Calculations on a Mn(In) center in TlSe-type In0.5Ga0.5Te (I4/mcm) (1 out of 8) with r²SCAN (remark: doubtful: the cell's symmetry or starting geometry may have kept it from a lower structure) yield an average distance from the dopant site to its 10 nearest neighbors of 3.472 Å.
Calculations on an As(Sn) center (next to 6 Au, 2 In and 2 Pd) in PdAu4InSn2 (Pm) (1 out of 8) with PBEsol (remark: doubtful: the result may have an error that comes from the set-up or the analysis) yield an average distance from the dopant site to its 10 nearest neighbors of 2.927 Å.